* Ba₂BiInSe₅ (barium bismuth indium selenide) (space group Cmc2₁): r2SCAN+rVV10 lowest optical vibration 31 cm⁻¹, highest vibration at Γ, with the longitudinal shift 238 cm⁻¹